Simulation summary

compound	space group	system	theory	remark	result
ZrCaO2S	P4/mmm	-	PBE	doubtful	harmonic mean of the directional hole effective masses 1.671 mₑ
CaCo2HfO6	R32	-	BLYP	doubtful	harmonic mean of the directional hole effective masses 1.980 mₑ
HSe	P41212	-	LDA	-	harmonic mean of the directional hole effective masses 1.606 mₑ; Voigt–Reuss–Hill shear modulus 12.72 GPa; modulus of elasticity (Hill average) 31.77 GPa; single-crystal elastic constant C11 34.82 GPa; single-crystal elastic constant C12 14.27 GPa
TiCaO3	R-3	-	r2SCAN	doubtful	harmonic mean of the directional hole effective masses 2.203 mₑ
Ti2LaKO6	P4/mmm	+1.5% biaxial strain in the (100) plane	LDA	doubtful	harmonic mean of the directional hole effective masses 1.148 mₑ
Sr3MgHF7	Amm2	-	PBEsol	-	harmonic mean of the directional hole effective masses 2.767 mₑ
In2AlSc5N8	P2	-0.75% biaxial strain in the (001) plane	mBJ	-	harmonic mean of the directional hole effective masses 0.894 mₑ
Y3C2I	P-3m1	-	r2SCAN	-	harmonic mean of the directional hole effective masses 0.498 mₑ
Sb2WO6	Aea2	-2% biaxial strain in the (010) plane	PBEsol	-	harmonic mean of the directional hole effective masses 1.094 mₑ; elastic strain energy 4.527 meV/atom; mean biaxial stress (tension positive) -2.678 GPa
CrSBr	-	ultrathin sheet	PBE	-	harmonic mean of the directional hole effective masses 0.395 mₑ; largest atomic spin magnetic moment 3.086 μB
CdSeMoO6	-	ultrathin sheet, +3% biaxial strain in its plane	WC	-	harmonic mean of the directional hole effective masses 2.018 mₑ; elastic strain energy 10.28 meV/atom; avg. in-plane σ2D (tension > 0) 3.403 N/m
Ca3SiSe	Imma	-1% biaxial strain in the (001) plane	PBEsol	-	harmonic mean of the directional hole effective masses 0.576 mₑ; elastic strain energy 0.797 meV/atom; mean biaxial stress (tension positive) -0.434 GPa
zinc-blende AlP	-	+0.75% shear strain between [110] and [001]	PBEsol	-	harmonic mean of the directional hole effective masses 0.344 mₑ; elastic strain energy 0.213 meV/atom; stress in shear 0.444 GPa
InI	-	ultrathin sheet	PBEsol	-	harmonic mean of the directional hole effective masses 0.282 mₑ
Sc4InBN6	Cm	-	vdW-DF-cx	-	harmonic mean of the directional hole effective masses 0.651 mₑ
ZrGeO4	P-4m2	-	PBE	doubtful	harmonic mean of the directional hole effective masses 1.507 mₑ
SnGeBi4Te8	-	ultrathin sheet, +3.6% biaxial strain in its plane	PBEsol	doubtful	harmonic mean of the directional hole effective masses 0.692 mₑ
InAlN2	Cm	-	PBE	doubtful	harmonic mean of the directional hole effective masses 0.826 mₑ
GaAl2N2P	P21	on the lattice of GaAl2N2As	PBE	-	harmonic mean of the directional hole effective masses 0.455 mₑ
Rb2KAlF6	Fm-3m	-	AM05	doubtful	harmonic mean of the directional hole effective masses 6.514 mₑ
Al2PSb	P3m1	-0.5% uniaxial strain along [11-20]	r2SCAN	-	harmonic mean of the directional hole effective masses 0.288 mₑ; elastic strain energy 0.205 meV/atom; applied uniaxial stress (σ > 0 for tension) -0.534 GPa
Al2AsSb	P3m1	-1% uniaxial strain along [0001]	PBE	doubtful: the gap is so narrow that the bands may be inverted	harmonic mean of the directional hole effective masses 0.209 mₑ
alpha-Si3N4	-	+0.5% uniaxial strain along [1-100]	PBEsol	doubtful	harmonic mean of the directional hole effective masses 1.357 mₑ
Sn3GeO4	C2/m	at 6 GPa	GLLB-SC	doubtful	harmonic mean of the directional hole effective masses 1.494 mₑ